Simulation summary

crystal & symmetry & system & theory & result \\
\hline
SbFeO$_3$ & R3m & - & r²SCAN+rVV10 & net magnetization 0.00 μB per atom \\
Bi2FeAlO6 & P4/mmm, tetragonal & - & DFT (PBEsol) & cell volume per atom 10.7 Å3/atom \\
WSSe & P-6m2 & -3% biaxial strain in the (0001) plane, other dimensions held & PBE+D3(BJ) & average electron effective mass 0.38 m_e \\
Zr3CoNi4Si4 & Pm & - & DFT (r2SCAN) & electronic density of states near the Fermi level (within about 0.4 eV) 0.617 states/eV per atom \\